Computed values

With ωB97M-V//ωB97X-D3(BJ), we obtain for the gas-phase ligand exchange Sc(N(CH3)2)3 + Si2H6 → ScH(N(CH3)2)2 + CH3N(CH3)SiH2SiH3 (remark: not checked against measurements; the saddle lies below the separated products) an enthalpy of the singlet transition state relative to the separated reactants at 298 K of -20.7 kJ/mol. Calculations on the gas-phase ligand exchange SnH3Cl + BH3 → SnH4 + BH2Cl with CCSD(T)//ωB97X-D3(BJ) (remark: not checked against measurements; its basis overbinds saddles with such heavy atoms, so the barrier is probably too low) yield an enthalpy of the singlet transition state relative to the separated reactants at 298 K of 7.9 kJ/mol. Calculations on the gas-phase protolysis SiH(N(CH3)2)3 + CH3SH → SiH(N(CH3)2)2(SCH3) + HN(CH3)2 with r2SCAN-D4//ωB97X-D3(BJ) (remark: the same calculation in ωB97M-V missed its lab check on activation energies; part of the path wasn't followed, so the barrier may be higher) yield an enthalpy of the singlet transition state relative to the separated reactants at 298 K of 59.5 kJ/mol. Calculations on the gas-phase ligand exchange NbH3Cp2 + AlCl3 → NbH2Cp2Cl + AlHCl2 with ωB97M-V//ωB97X-D3(BJ) (remark: not checked against measurements; the saddle lies below the separated products) yield an enthalpy of the singlet transition state relative to the separated reactants at 298 K of -3.0 kJ/mol. With PW6B95-D3(BJ)//ωB97X-D3(BJ) (ωB97X-V for some structures), we obtain for the ligand-exchange pathway from WF6 + Ga(CH3)3 to W(CH3)F5 + Ga(CH3)2F in the gas phase (remark: not checked against measurements) an enthalpy of the singlet transition state relative to the separated reactants at 298 K of 45.1 kJ/mol. Calculations on the gas-phase protolysis ZnH(C2H5) + H2 → ZnH2 + C2H6 with r2SCAN-D4//ωB97X-D3(BJ) (remark: the same calculation in ωB97M-V missed its lab check on activation energies) yield an enthalpy of the singlet transition state relative to the separated reactants at 298 K of 144.8 kJ/mol. With r2SCAN-D4//ωB97X-D3(BJ), we obtain for the protonolysis reaction SiH2I2(g) + CH3CH(CH3)OH(g) → SiH2IOCH(CH3)2(g) + HI(g) (remark: the same calculation in ωB97M-V missed its lab check on activation energies) an enthalpy of the singlet transition state relative to the separated reactants at 298 K of 8.2 kJ/mol. Calculations on the oxidative addition reaction [Ir(cod)(acac)] + SiH2Cl2 → [IrH(SiHCl2)(cod)(acac)] in the gas phase (acac: acetylacetonate, cod: 1,5-cyclooctadiene) with ωB97M-V//ωB97X-D3(BJ) (remark: this method missed its lab check on activation energies) yield an enthalpy of the singlet transition state relative to the separated reactants at 298 K of 2.5 kJ/mol. With PW6B95-D3(BJ)//ωB97X-D3(BJ), we obtain for the gas-phase ligand exchange WH2(CH3)4 + SiH4 → WH3(CH3)3 + SiH3CH3 (remark: not checked against measurements; part of the path wasn't followed, so the barrier may be higher) an enthalpy of the singlet transition state relative to the separated reactants at 298 K of 31.9 kJ/mol. With PW6B95-D3(BJ)//ωB97X-D3(BJ), we obtain for the gas-phase ligand exchange via proton transfer HfCl4 + CH3CH(CH3)OH → Hf(CH3CH(CH3)O)Cl3 + HCl (remark: the same calculation in ωB97M-V missed its lab check on activation energies) an enthalpy of the singlet transition state relative to the separated reactants at 298 K of -5.2 kJ/mol. Calculations on the gas-phase abstraction Zn(CH3)2 + Cl → Zn(CH2)(CH3) + HCl with CCSD(T)//ωB97X-D3(BJ) (remark: the same calculation in ωB97M-V missed its lab check on activation energies; the saddle lies below the separated products; its basis overbinds saddles with such heavy atoms, so the barrier is probably too low) yield a H(TS) − H(separated reactants) at 298 K on the doublet (S = 1/2) surface of -15.9 kJ/mol. Calculations on the gas-phase ligand exchange TiCpCl3 + SiH3N(CH3)2 → Ti(N(CH3)2)CpCl2 + SiH3Cl with r2SCAN-D4//ωB97X-D3(BJ) (remark: not checked against measurements) yield an enthalpy of the singlet transition state relative to the separated reactants at 298 K of 59.9 kJ/mol. With ωB97M-V//ωB97X-D3(BJ), we obtain for the protonolysis reaction Ti(NH2)2Cl2(g) + NH3(g) → Ti(NH2)3Cl(g) + HCl(g) (remark: this method missed its lab check on activation energies; the saddle lies below the separated products) an enthalpy of the singlet transition state relative to the separated reactants at 298 K of 52.8 kJ/mol. Calculations on the gas-phase reaction of SiH2(CH3)(N(CH3)2) and BH3 yielding SiH3N(CH3)2 and BH2CH3 with ωB97M-V//ωB97X-D3(BJ) (remark: not checked against measurements) yield an enthalpy of the singlet transition state relative to the separated reactants at 298 K of 24.6 kJ/mol. Calculations on the gas-phase oxidative addition of SiH2Cl2 to RuH2(PF3)3 to form RuH2(SiH2Cl)Cl(PF3)3 with PW6B95-D3(BJ)//ωB97X-D3(BJ) (remark: the same calculation in ωB97M-V missed its lab check on activation energies) yield an enthalpy of the singlet transition state relative to the separated reactants at 298 K of -29.3 kJ/mol. Calculations on the ligand-exchange pathway from BBr3 + SiH2Cl2 to BHBr2 + SiHBrCl2 in the gas phase with PBE0-D3(BJ)//ωB97X-D3(BJ) (remark: not checked against measurements) yield an enthalpy of the singlet transition state relative to the separated reactants at 298 K of 63.5 kJ/mol.